DFT results

According to PBEsol, with independent particles, Ni3N in R-3c, #167 (gap: HSE06, wavelength: 248, period: 100, width: 30, height: 150) has a thin-film refractive index (n) at λ = 248 nm of 1.57 and an optical constant k of the film at 248 nm of 2.24.
According to r2SCAN with the gap of HSE06, with independent particles, Tl2Nb2O7 in Ima2, #46 (gap: HSE06, wavelength: 248, period: 100, width: 30, height: 150) has a thin-film refractive index (n) at λ = 248 nm of 3.23 and an optical constant k of the film at 248 nm of 1.10.